With PET-MAD-S 1.6 (machine-learned potential), we obtain for Mg<sub>3</sub>ZnO<sub>4</sub> (space group P4/mmm) (-1.6% equibiaxial strain in (001)) a volume of 9.2 Å³/atom. Calculations on CuAu-ordered InGaP2 (space group P-4m2) with PET-OMAD-S (machine-learned potential) yield a volume of 22.7 Å³/atom. With r2SCAN meta-GGA, we obtain for RuTi (space group Pm-3m) (in the RuAl lattice) a bulk modulus of 322 GPa. With GFN1-xTB (tight binding), we obtain for InAlP<sub>2</sub> (space group P3m1) ((0001) biaxial strain, ε<sub>∥</sub> = +1.6%, ε<sub>⊥</sub> = 0) an energy relative to the unstrained cell of 5.753 meV/atom and a mean in-plane stress, positive in tension of 2.376 GPa. With DFT-LDA, we obtain for Ca<sub>3</sub>SbCl<sub>3</sub> (space group Pm-3m) a mean electron effective mass of 0.37 m_e. Calculations on fcc copper (+1% [111] uniaxial strain) with LDA (VWN) yield a theoretical band gap of 0.00 eV. Experiment gives unstrained Cu (Fm-3m) a band gap of 0 eV (a metal, no gap). With DFT (PBEsol), we obtain for rutile iridium oxide (under 1.5 GPa pressure) a density of states within about 0.2 eV of the Fermi level of 0.470 states/eV per atom, a Drude plasma energy (mean over directions) of 3.956 eV, a Drude plasma energy (in the basal plane) of 4.267 eV, a Drude plasma energy (along c) of 3.247 eV, a resistivity times mean free path, ρλ (mean over directions) of 11.89 10⁻¹⁶ Ω m² and a resistivity times mean free path, ρλ (in the basal plane) of 10.66 10⁻¹⁶ Ω m². With r2SCAN meta-GGA, we obtain for inverse perovskite Sc<sub>3</sub>AlN an electron-phonon coupling constant λ of 0.190 and an electrons' mean free path at 300 K of 8.716 nm.